Task: estimate the RPBE result for the WC(22-41) twin GB (WC prototype) (remark: not checked against measurements).
Answer: GB energy 3.840 J/m²

Q: What does optB88-vdW//r2SCAN+rVV10 give for the reaction O-H* + SiH(NMe2)3 → O-Si(NMe2)3* + H2 (SiH(NMe2)3 = tris(dimethylamino)silane) on amorphous SiO2 with 4.1 OH per nm² (1.45 nm² cell) (remark: not checked against measurements; one patch of a glass that a learned potential made; the slab has a lower form)?
A: The reaction energy with the products still adsorbed, referenced to the separated reactants is -2.13 eV, the reaction energy including product desorption, relative to the separated reactants is -2.03 eV, the ΔE_rxn (separated reactants → separated products, surface annealed) is -2.14 eV and the gaseous product desorption energy is 0.10 eV.

Q: What does rev-vdW-DF2 give for a WS2/MoS2/WS2 sandwich structure in the AbA/BcB/CbC configuration (bottom/middle/top) (anion positions in capital letters, lowest plane first, strained to remove the lattice mismatch) (remark: not checked against measurements)?
A: The valence-band maximum (VBM) vs. vacuum above the slab is -5.527 eV and the CBM energy referenced to the top-surface vacuum level is -4.404 eV.

Q: What does PBEsol give for polar orthorhombic (Pca21) Hf0.5Zr0.5O2 with Te on 6.25% of the cation sites (stress-free, one quasi-random Hf15Zr15Te2O64 cell, uniform polarization reversal with oxygen crossing the cation planes, through Pbcm) (remark: the same calculation in r2SCAN+rVV10 missed its lab check; real films switch at far lower fields)?
A: The Ec,int from the path's maximum slope, forward direction is 17.0 MV/cm and the intrinsic Ec from the steepest slope of the path (backward) is 17.1 MV/cm.

Q: What does PBEsol give for La,Si-codoped polar orthorhombic (Pca2_1) ZrO2 with La on 12.5% and Si on 6.25% of the cation sites and compensating vacancies on 3.12% of the O sites (0 GPa, Zr26La4Si2O62 quasirandom supercell, single configuration) (remark: not checked against measurements; the polar phase is strongly distorted)?
A: The BH is 157 GPa and the polycrystalline shear modulus in the Hill approximation is 66 GPa.

Q: What does r2SCAN+rVV10 give for an O atom (in C5O5W; bonded to C; one of 5 alike) of reacted W(CO)6 (split into C5O5W (on Cu) and CO (on Cu)) on uncovered (111) face of copper (θ = 1.14 nm⁻²) (remark: other products may be lower)?
A: The O-C bond distance is 1.15 Å and the vertical position with respect to the top non-H surface atom prior to adsorption is 5.5 Å.

Task: estimate the B3LYP-D4/C-PCM result for the second intermediate in the aqueous cleavage of the Mo-O bond of MoO2(OH)-OMoO2OH (a cluster model of MoO3) by HF with H3O⁺ (3 further explicit waters, etchant at 1 mol/L, its parts already together, a path on which the metal first binds the new group; at this point: with the bond whole and a new group other than water on the metal).
Answer: d(Mo–O) for the bond to the leaving group 2.337 Å, interatomic distance between Mo and F in the new bond 1.890 Å and entering group–reaction centre–leaving group bond angle 80 °

Q: What does r2SCAN give for an extra Ru atom in amorphous Pd80Si20 (relaxed from the largest voids, mean over sites) (remark: this method missed its lab check; a learned potential made the glass; other atoms move most in some hops; the electronic state varies in some hops; single hops understate the barrier to diffusion)?
A: The lowest single-hop migration barrier is 1.00 eV.

Task: estimate the transition-state theory with Eckart tunneling on r2SCAN-D4//ωB97X-D3(BJ) result for gas-phase ligand exchange between TiF4 and Al(C2H5)3 to form Ti(C2H5)F3 and Al(C2H5)2F (remark: not checked against measurements; overstated, as the saddle lies below the reactants).
Answer: log10 k at 100 °C (high-pressure limit, k in cm³ molecule⁻¹ s⁻¹) -9.6, log10 k at 200 °C (high-pressure limit, k in cm³ molecule⁻¹ s⁻¹) -10.0, log10 k at 300 °C (high-pressure limit, k in cm³ molecule⁻¹ s⁻¹) -10.7 and log10 k at 400 °C (high-pressure limit, k in cm³ molecule⁻¹ s⁻¹) -11.2

Q: What does ωB97X-D3(BJ) give for gas-phase ligand exchange between BCl3 and AlH(CH3)2 to form BHCl2 and Al(CH3)2Cl?
A: The d(B-Cl) for the reacting bond of reactant 1 is 1.74 Å, the Mayer bond order of the first reactant's reacting boron–chlorine bond is 1.33, the q_Hirshfeld(B) in the first reactant is 0.16 e, the bond distance d(Al–H) (reactant 2, reacting bond) is 1.59 Å, the Mayer bond order of the reacting Al-H bond in the second reactant is 0.94 and the charge on the aluminum centre in the second reactant by Hirshfeld partitioning is 0.55 e.

Q: What does LDA give for wurtzite AlN with Zn on 16.7% of the cation sites and Si on 16.7% of the cation sites ((0001) film at 0% biaxial strain, one quasi-random Al32Zn8Si8N48 cell, single domain) (remark: the same calculation in r2SCAN+rVV10 missed its lab check)?
A: The piezoelectric charge constant d33,f of a clamped film, perpendicular to the film plane is 3.47 pm/V.

Q: What does RPBE give for vacancy-assisted diffusion of substitutional Ni on Ag sites in Ag (Fm-3m) (path: the lowest for long-range travel) (remark: a rival form or path lies close; the same calculation in PBEsol missed its lab check)?
A: The lowest principal value of the migration dipole tensor, P_saddle − ⟨P_ground⟩ with the ground state averaged over its orientations (positive when it dilates the lattice) is -0.1 eV, the second-largest eigenvalue of the migration dipole tensor P_sad − ⟨Pgs⟩, ground state averaged over its orientations, positive sign for dilation is 1.1 eV and the maximum eigenvalue of the elastic dipole difference P_saddle − ⟨Pgs⟩, with ⟨ ⟩ the average over orientations (positive = expansive) is 4.7 eV.

Task: estimate the RPBE result for Cl at the (11-22)[1-100] symmetric tilt grain boundary in hcp Ru (1.06 solute atoms per nm²) (remark: the same calculation in r2SCAN missed its lab check).
Answer: most negative segregation energy among the sites, from the most stable site in bulk Ru (negative = attractive) -0.81 eV

Q: What does r2SCAN give for defect complex of Al_Ga and F near the interface of amorphous Al2O3 on amorphous InGaZnO4 (2.2 Å into the a-InGaZnO4 from interface 1) (remark: one site in one model; an unsure charge correction; not checked against measurements)?
A: The F binding energy relative to interstitial F 6.3 Å into a-InGaZnO4, positive if bound, EF at midgap of a-InGaZnO4 is 0.30 eV.

Task: estimate the r2SCAN+rVV10//rev-vdW-DF2 result for NHNH* on F-precovered Ir(111), 13.6 F nm⁻² (A = 1.03 nm²) (remark: the same calculation in rev-vdW-DF2 missed its lab check on clean surfaces).
Answer: Ead (negative = bound) -3.84 eV and ΔΔE_ads vs. clean surface (positive = weaker binding) -1.44 eV

Q: What does r2SCAN+rVV10//rev-vdW-DF2 give for the reaction NiCp(NO)* → Ni(Cp)* + NO* on Ni/Si-terminated NiSi(010) (axes b < a < c) (remark: this method puts whole depositions too far uphill)?
A: The reaction energy with each species adsorbed separately is -0.90 eV.

Q: What does LAK with a full core hole on r2SCAN geometries give for an O atom (neighbours Ga at 1.90 Å (which has 5 O), In at 2.25 Å (6 O), In at 2.25 Å (6 O), In at 2.32 Å (5 O)) in amorphous InGaZnO4 of low density (5.53 g/cm³) (defect-free, quenched sample 1, 1 eV broadening, energy scale calibrated to ZnO's measured peak) (remark: such values missed their lab check; a learned potential made the glass)?
A: The oxygen K-edge XAS onset (0.25 Mb cross-section threshold) is 531.49 eV, the O K-edge XAS intensity-weighted average energy (IWAE, 528–548 eV) is 538.79 eV, the 1st peak energy in O K-XANES (of 3 peaks) is 534.8 eV, the hν at the 2nd of 3 O K-edge absorption maxima is 539.0 eV and the photon energy at the 3rd of 3 O K-edge absorption maxima is 546.4 eV.

Task: estimate the HSE06 result for a V_O filled by one H in amorphous Ga-Zn-O, Ga:Zn = 2:1 (mean over 8 sites with 3 Ga around the site, Fermi level at the conduction band minimum, against ½O2 and ½H2) (remark: a learned potential made the glass; not checked against measurements; some of its traps are shallow in r2SCAN, and may ionise in a larger cell).
Answer: energy required to form the defect in charge state -1 4.37 eV

Q: What does rev-vdW-DF2//r2SCAN+rVV10 give for the reaction HfCl2* + 2 F* → Hf vacancy + HfF2Cl2(g) at a top Hf atom (originally bonded to 6 F) on amorphous HfOF2 (1.39 nm² cell) (remark: not checked against measurements; one site of one small amorphous model)?
A: The desorption energy (E_des) of the etch product is 2.15 eV.

Q: What does ωB97M-V/C-PCM//B3LYP-D4 give for the aqueous cleavage of the Si-N bond of Si(OH)3-NHCH3 (a cluster model of SiCN) by F⁻ (3 further explicit waters, etchant at 1 mol/L, associative path) (remark: this method missed its lab check)?
A: The ΔGRC relative to isolated reactants (T = 25 °C) is 28.5 kJ/mol, the activation free energy from the separated reactants to the first transition state (Si–F bond formation) at 25 °C is 43.2 kJ/mol, the ΔG(INT1, adduct) at 25 °C relative to separated reactants is 34.6 kJ/mol, the ΔG‡(TS2, H transfer) measured from the separated reactants at 25 °C is 34.5 kJ/mol, the free energy of intermediate 2 (an adduct) with respect to the isolated reactants at 25 °C is 14.4 kJ/mol and the Gibbs energy ΔG of transition state 3 (hydrogen transfer step) with respect to infinitely separated reactants at 25 °C is 25.0 kJ/mol.

Task: estimate the r2SCAN + Landauer transport result for the hcp-Re(0001)/bcc-Mo(110) interface (bottom-to-top order, 15:14 surface-cell match, maximum strain 0.7%, 11° twist between close-packed rows of successive crystals) (remark: this method missed its lab check; an idealized interface).
Answer: specific resistance 0.810 fΩ m², R̄ (incident from bottom Re) 58.2 %, mean probability of electron backscattering into the upper Mo for incidence from that side 45.0 % and Landauer–Büttiker conductance per unit area 0.6370 ×10¹⁵ S/m²

Task: estimate the transition-state theory on rev-vdW-DF2//r2SCAN+rVV10 result for the reaction GeH4(g) → GeH3* + H* (dissociative adsorption; GeH3 goes to the Ge atom and H to the Si atom) at the two atoms of one dimer (bare Si and bare Ge) on clean (2×1)-reconstructed Si0.75Ge0.25(001) under −1.0% epitaxial strain, matched to Si (surface supercell of 2.36 nm²) (remark: r2SCAN+rVV10 missed its lab check on barriers; one random arrangement of the alloy; other bonds change too).
Answer: log10 of the rate constant in s⁻¹ from the adsorbed state at 800 °C 10.9 and log10 of the rate constant in s⁻¹ from the adsorbed state at 1000 °C 11.2

Task: estimate the ωB97X-D3(BJ) result for gaseous RhMeCl2 (name: dichloro(methyl)rhodium) (remark: a ground state's spin is unsure).
Answer: q_Hirshfeld(Rh) 0.47 e, total Hirshfeld charge of the methyl group 0.00 e, q_Hirshfeld per Cl atom -0.24 e, net Hirshfeld spin population at the Rh site 1.61, Hirshfeld-partitioned spin population of the methyl fragment -0.02 and Hirshfeld ρs per Cl atom 0.20

Task: estimate the CCSD(T)//PBE0-D3(BJ) result for the gas-phase reaction Rh(C5Me5)(chd) + H2 → RhH(chd) + C5Me5H (chd: 1,3-cyclohexadiene) (remark: not checked against measurements).
Answer: molar enthalpy of reaction, Δ_rH_m, at 298 K 265.2 kJ/mol